{"formula": "alpha-As2Te3", "sg": "C2/m", "case": "Ca on As's site, on the 4i site with 3 Te neighbours at a mean 2.67 Å", "xc": "r2SCAN+rVV10", "distance from the Ca atom to its nearest neighbour, Te (charge +1) [Å]": 3.14, "displacement of the Ca atom from the lattice site (charge +1) [Å]": 0.66, "distance from the Ca atom to its nearest neighbour, Te (charge -1) [Å]": 3.06, "displacement of the Ca atom from the lattice site (charge -1) [Å]": 0.84}